First-principles data

[TPSS] alpha-cesium perrhenate(001) surface, 7.3 Å thick (remark: doubtful: it includes the strain energy of another functional's geometry): surface formation energy = 0.08 J m⁻²
[PBEsol] Sn8AgAu6 in R-3: stiffness matrix element C33 = 86.97 GPa, stiffness matrix element C44 = 6.69 GPa, Poisson's ratio (Hill) = 0.463, polycrystalline longitudinal elastic wave velocity vl = 2.784 km/s, polycrystalline transverse sound velocity = 0.734 km/s, θD from elastic constants = 87.19 K
[LDA] Ni5SiSe2, two-dimensional structure: work function φ = 4.60 eV
[MACE-MPA-0 (machine-learned potential)] beta-CuPd, Re-on-Pd substitution (Re_{Pd}), 1/16 substitution: substitutional energy = 2.05 eV
[PET-OMAD-S (machine-learned potential)] AgLi2PSe4 in I-42m: bulk modulus B = 35 GPa
[PBEsol] NaCl-type magnesium selenide, C-on-Se substitution (C_{Se}), 1/27 substitution: substitutional energy = 6.50 eV
[r2SCAN] Cu2AgNi(11-20) surface in R-3m, 3.9 Å thick: surface formation energy = 1.52 J m⁻²
[PBEsol] MnCo2Sn in Fm-3m, Li substituting for Co, 12.5% Li: N(E) within ~0.4 eV of EF = 0.480 states/eV per atom, electron spin polarization in an energy window around EF = 27.35 %, total magnetization of the cell = 19.19 Bohr magnetons, largest local magnetic moment (spin contribution) = 3.185 Bohr magnetons
[HSE06] AgLa2Si3 in Fmmm, neutral vacancy on the Si sublattice (V_{Si}) (site 1 of 2), simulation box of 24 atoms: N(E) within ~0.4 eV of EF = 0.421 states/eV per atom
[SG4] Pt8Ta(001) surface in I4/mmm, 5.9 Å thick: N(E) within ~0.2 eV of EF = 0.950 states/eV per atom
[HSE12s] Hg2Cd2MgTe5(010) surface in Imm2, 9.2 Å thick: electron affinity = 3.85 eV
[BEEF-vdW] WCoPt2 in I4/mmm, (100) surface, 7.5 Å film: work function φ = 5.31 eV